[r²SCAN] HoPtSi (space group Pnma): plasma frequency ωp = 4.18 eV, RMS Fermi velocity = 5.55 ×10⁵ m/s, ρ·λ = 16.5 ×10⁻¹⁶ Ω m², plasma frequency along the direction where it is lowest = 3.46 eV, ħω_p (max) = 5.13 eV, resistivity–mean free path product along the best axis = 10.5 ×10⁻¹⁶ Ω m²
[r2SCAN+rVV10] NbNi2TeSe2 (space group P2_1/m, no. 11): plasma frequency ωp = 1.92 eV, RMS Fermi velocity = 2.78 ×10⁵ m/s, ρ·λ = 40.9 ×10⁻¹⁶ Ω m², plasma frequency along the direction where it is lowest = 0.59 eV, ħω_p (max) = 3.04 eV, resistivity–mean free path product along the best axis = 17.0 ×10⁻¹⁶ Ω m²
[r²SCAN] BiIn2MoO8 (space group Cmmm, no. 65): plasma frequency ωp = 2.88 eV, RMS Fermi velocity = 5.74 ×10⁵ m/s, ρ·λ = 35.9 ×10⁻¹⁶ Ω m², plasma frequency along the direction where it is lowest = 0.11 eV, ħω_p (max) = 3.82 eV, resistivity–mean free path product along the best axis = 23.3 ×10⁻¹⁶ Ω m²
[r²SCAN] Zr6NbAu (space group I4/mmm, no. 139): plasma frequency ωp = 3.67 eV, RMS Fermi velocity = 3.27 ×10⁵ m/s, ρ·λ = 12.8 ×10⁻¹⁶ Ω m², plasma frequency along the direction where it is lowest = 2.83 eV, ħω_p (max) = 4.02 eV, resistivity–mean free path product along the best axis = 11.0 ×10⁻¹⁶ Ω m²
[r2SCAN+rVV10] BaAg5Se4 (space group Immm, no. 71): plasma frequency ωp = 2.33 eV, RMS Fermi velocity = 3.53 ×10⁵ m/s, ρ·λ = 35.0 ×10⁻¹⁶ Ω m², plasma frequency along the direction where it is lowest = 0.62 eV, ħω_p (max) = 3.01 eV, resistivity–mean free path product along the best axis = 22.5 ×10⁻¹⁶ Ω m²
[r²SCAN] Ba2Zn5Ga3 (space group P-4m2, no. 115): plasma frequency ωp = 4.35 eV, RMS Fermi velocity = 5.41 ×10⁵ m/s, ρ·λ = 15.6 ×10⁻¹⁶ Ω m², plasma frequency along the direction where it is lowest = 3.55 eV, ħω_p (max) = 4.70 eV, resistivity–mean free path product along the best axis = 12.9 ×10⁻¹⁶ Ω m²
[r²SCAN] LaMgGa3 (space group Cmcm, no. 63): plasma frequency ωp = 3.72 eV, RMS Fermi velocity = 5.03 ×10⁵ m/s, ρ·λ = 19.3 ×10⁻¹⁶ Ω m², plasma frequency along the direction where it is lowest = 2.51 eV, ħω_p (max) = 4.29 eV, resistivity–mean free path product along the best axis = 15.4 ×10⁻¹⁶ Ω m²
[r²SCAN] Ca2PdPt3Si4 (space group P-4m2, no. 115): plasma frequency ωp = 4.72 eV, RMS Fermi velocity = 6.01 ×10⁵ m/s, ρ·λ = 13.8 ×10⁻¹⁶ Ω m², plasma frequency along the direction where it is lowest = 2.33 eV, ħω_p (max) = 5.54 eV, resistivity–mean free path product along the best axis = 10.0 ×10⁻¹⁶ Ω m²
[r²SCAN] Hf2PN (space group P6_3/mmc, no. 194): plasma frequency ωp = 3.14 eV, RMS Fermi velocity = 6.80 ×10⁵ m/s, ρ·λ = 35.1 ×10⁻¹⁶ Ω m², plasma frequency along the direction where it is lowest = 2.73 eV, ħω_p (max) = 3.33 eV, resistivity–mean free path product along the best axis = 30.8 ×10⁻¹⁶ Ω m²
[r²SCAN] Sc6PdAl3 (space group P2_1/m, no. 11): plasma frequency ωp = 1.71 eV, RMS Fermi velocity = 1.62 ×10⁵ m/s, ρ·λ = 29.8 ×10⁻¹⁶ Ω m², plasma frequency along the direction where it is lowest = 1.36 eV, ħω_p (max) = 2.07 eV, resistivity–mean free path product along the best axis = 20.6 ×10⁻¹⁶ Ω m²
[r²SCAN] Pd2RhO6 (space group P4_2/mnm, no. 136): plasma frequency ωp = 2.68 eV, RMS Fermi velocity = 2.78 ×10⁵ m/s, ρ·λ = 22.3 ×10⁻¹⁶ Ω m², plasma frequency along the direction where it is lowest = 2.56 eV, ħω_p (max) = 2.73 eV, resistivity–mean free path product along the best axis = 22.2 ×10⁻¹⁶ Ω m²
[r²SCAN] La3Rh3Ga2 (space group Cmcm, no. 63): plasma frequency ωp = 2.57 eV, RMS Fermi velocity = 3.50 ×10⁵ m/s, ρ·λ = 28.1 ×10⁻¹⁶ Ω m², plasma frequency along the direction where it is lowest = 1.65 eV, ħω_p (max) = 3.58 eV, resistivity–mean free path product along the best axis = 15.4 ×10⁻¹⁶ Ω m²
[r²SCAN] LaNiZnN (space group P4/nmm, no. 129): plasma frequency ωp = 3.54 eV, RMS Fermi velocity = 6.24 ×10⁵ m/s, ρ·λ = 25.2 ×10⁻¹⁶ Ω m², plasma frequency along the direction where it is lowest = 2.21 eV, ħω_p (max) = 4.05 eV, resistivity–mean free path product along the best axis = 19.5 ×10⁻¹⁶ Ω m²
[r²SCAN] Nb2RuPd (space group P4/mmm, no. 123): plasma frequency ωp = 5.47 eV, RMS Fermi velocity = 5.36 ×10⁵ m/s, ρ·λ = 9.44 ×10⁻¹⁶ Ω m², plasma frequency along the direction where it is lowest = 3.88 eV, ħω_p (max) = 6.11 eV, resistivity–mean free path product along the best axis = 7.48 ×10⁻¹⁶ Ω m²
[r²SCAN] Sr2PdIn2Sn4 (space group I4/mmm, no. 139): plasma frequency ωp = 4.51 eV, RMS Fermi velocity = 6.88 ×10⁵ m/s, ρ·λ = 18.5 ×10⁻¹⁶ Ω m², plasma frequency along the direction where it is lowest = 3.81 eV, ħω_p (max) = 4.82 eV, resistivity–mean free path product along the best axis = 16.3 ×10⁻¹⁶ Ω m²
[r²SCAN] Ca2CuZn3Al4 (space group P-4m2): plasma frequency ωp = 6.02 eV, RMS Fermi velocity = 8.52 ×10⁵ m/s, ρ·λ = 11.8 ×10⁻¹⁶ Ω m², plasma frequency along the direction where it is lowest = 5.67 eV, ħω_p (max) = 6.19 eV, resistivity–mean free path product along the best axis = 10.9 ×10⁻¹⁶ Ω m²
[r²SCAN] Y4NiAg (space group F-43m): plasma frequency ωp = 1.00 eV, RMS Fermi velocity = 1.05 ×10⁵ m/s, ρ·λ = 57.4 ×10⁻¹⁶ Ω m²
[r²SCAN] PdPtZn (space group Pm, no. 6): plasma frequency ωp = 5.70 eV, RMS Fermi velocity = 6.82 ×10⁵ m/s, ρ·λ = 10.7 ×10⁻¹⁶ Ω m², plasma frequency along the direction where it is lowest = 4.75 eV, ħω_p (max) = 6.71 eV, resistivity–mean free path product along the best axis = 7.55 ×10⁻¹⁶ Ω m²
[r²SCAN] CrMnNi14 (space group P4/mmm, no. 123): plasma frequency ωp = 3.52 eV, RMS Fermi velocity = 1.98 ×10⁵ m/s, ρ·λ = 9.89 ×10⁻¹⁶ Ω m², plasma frequency along the direction where it is lowest = 3.24 eV, ħω_p (max) = 3.65 eV, resistivity–mean free path product along the best axis = 9.34 ×10⁻¹⁶ Ω m²
[r²SCAN] ScIrGa5 (space group P4/mmm, no. 123): plasma frequency ωp = 4.99 eV, RMS Fermi velocity = 7.31 ×10⁵ m/s, ρ·λ = 15.3 ×10⁻¹⁶ Ω m², plasma frequency along the direction where it is lowest = 4.21 eV, ħω_p (max) = 5.34 eV, resistivity–mean free path product along the best axis = 13.5 ×10⁻¹⁶ Ω m²
[r2SCAN+rVV10] Cr2TaTe6 (space group C2/m): plasma frequency ωp = 2.13 eV, RMS Fermi velocity = 4.01 ×10⁵ m/s, ρ·λ = 45.9 ×10⁻¹⁶ Ω m², plasma frequency along the direction where it is lowest = 1.53 eV, ħω_p (max) = 2.75 eV, resistivity–mean free path product along the best axis = 28.8 ×10⁻¹⁶ Ω m²
[r²SCAN] Sr4HgTl3 (space group I4/mmm): plasma frequency ωp = 4.51 eV, RMS Fermi velocity = 6.61 ×10⁵ m/s, ρ·λ = 17.4 ×10⁻¹⁶ Ω m², plasma frequency along the direction where it is lowest = 4.30 eV, ħω_p (max) = 4.90 eV, resistivity–mean free path product along the best axis = 15.6 ×10⁻¹⁶ Ω m²
[r²SCAN] BaPdAu (space group P-6m2, no. 187): plasma frequency ωp = 4.03 eV, RMS Fermi velocity = 7.09 ×10⁵ m/s, ρ·λ = 21.6 ×10⁻¹⁶ Ω m², plasma frequency along the direction where it is lowest = 2.58 eV, ħω_p (max) = 4.58 eV, resistivity–mean free path product along the best axis = 16.3 ×10⁻¹⁶ Ω m²
[r²SCAN] Ni2PdBi4 (space group C2/m, no. 12): plasma frequency ωp = 4.53 eV, RMS Fermi velocity = 6.29 ×10⁵ m/s, ρ·λ = 16.2 ×10⁻¹⁶ Ω m², plasma frequency along the direction where it is lowest = 3.21 eV, ħω_p (max) = 5.44 eV, resistivity–mean free path product along the best axis = 11.9 ×10⁻¹⁶ Ω m²